Calculated properties

An O atom (bonded to 1 In and 2 Ga; 2.88 Å from the defect) at an O vacancy holding one H (charge +1; as H on metal; the missing O was bonded to 1 In, 1 Ga and 1 Zn; nearest metals In at 2.1 Å, Zn at 2.4 Å, Ga at 3.3 Å, In at 3.5 Å and Zn at 3.7 Å) in InGaZnO4 in a low-density amorphous state at 5.24 g/cm³ was studied in DFT-r2SCAN (remark: such values missed their lab check; a learned potential made the glass; includes a lasting rearrangement of the glass), where its C_Q(¹⁷O) equals 5.14 MHz and its asymmetry parameter of the nuclear quadrupole interaction equals 0.35.